First-principles data

* HfPdGe (F-43m), (111) surface: r²SCAN surface energy 1.9 J/m2